DFT results

Li2AgFeF6 (space group R3); PBEsol, on the structure from r2SCAN+U; ε∞ (PBEsol) 3.55
Cu3NbSe2S2 (space group Cmm2); PBEsol, on the structure from r2SCAN+rVV10; ε∞ (PBEsol) 7.35